crystal, case, method, remark, change in adsorption energy from the clean surface (positive if weaker) [eV]
CHOH on F-precovered Mo(110) (10.7 F/nm²), 1.12 nm² cell, optB88-vdW//rev-vdW-DF2, "the same calculation in rev-vdW-DF2 missed its lab check on clean surfaces; the layer rearranges into a higher form than its reference, and a lower one may exist; an adsorbed state may be short-lived; the layer has a lower arrangement that the search missed", 0.07
H₂ on H-precovered Rh(111) (7.9 H/nm²), 1.01 nm² cell, r²SCAN+rVV10//rev-vdW-DF2, the same calculation in rev-vdW-DF2 missed its lab check on clean surfaces; it may split as it lands; the slab's lower magnetic state isn't used, 0.08
RuCp2 adsorbed on Ru(0001) precovered with 10.1 O per nm², 1.59 nm² cell, optB88-vdW//rev-vdW-DF2, "the same calculation in rev-vdW-DF2 missed its lab check on clean surfaces; includes a transfer of charge that depends on the cell, and is probably overstated; it binds differently on the clean surface", 0.04
H* on Ir(111) with 5.0 pre-adsorbed P* per nm², 1.61 nm² cell, RPBE//rev-vdW-DF2, the same calculation in rev-vdW-DF2 missed its lab check on clean surfaces; the clean surface's cell may differ in width, 0.14
Cu(dmap)2 adsorbed on Al-terminated θ-CuAl2(001) precovered with 5.5 CH3 per nm², "1.83 nm² cell, dmap: 1-dimethylamino-2-propoxide", RPBE//rev-vdW-DF2, "the same calculation in rev-vdW-DF2 missed its lab check on clean surfaces; the surface itself rearranges; the layer rearranges into a higher form than its reference, and a lower one may exist; it binds differently on the clean surface", 2.16
Co(CH₂CHCH₂)(CO)₂ on Co/Si-terminated CoSi(100) in the presence of preadsorbed CO (3.8 × 10¹⁴ cm⁻²), 1.56 nm² cell, r²SCAN+rVV10//rev-vdW-DF2, the same calculation in rev-vdW-DF2 missed its lab check on clean surfaces; the energy of spin polarization is rev-vdW-DF2's; an adsorbed state may be short-lived; the slab's lower magnetic state isn't used; the clean surface's cell may differ in width, -0.15
AlH3(N(CH3)3) adsorbed on Al/Ni-terminated NiAl(110) precovered with 2.4 acac per nm², "1.64 nm² cell, acac: acetylacetonate", rev-vdW-DF2, this method missed its lab check on clean surfaces; the clean surface's cell may differ in width, 0.16